DFT results

compound  space group  system  method  result
cubic Pr3InN  Pm-3m, cubic  +1.6% biaxial strain in the (001) plane, other dimensions held  DFT (PBEsol)  average DOS within approximately ±0.2 eV of the Fermi level 4.895 states/eV per atom; spin polarisation near the Fermi level 88.20 %; largest atomic spin magnetic moment 2.011 μ_B; total energy per atom referenced to zero strain 2.603 meV per atom; mean in-plane stress σ_∥ (positive = tensile) 2.320 GPa
rhombohedral TiSn2Se6  R-3, rhombohedral  -  PBE+D3(BJ)  average DOS within approximately ±0.2 eV of the Fermi level 0.425 states/eV per atom